DFT results

- In₂GaAlS₅O in Cm, monoclinic, -3.6% uniaxial strain along [010], other dimensions held: r²SCAN (remark: doubtful) hole conductivity effective mass (directional harmonic mean) 0.638 m₀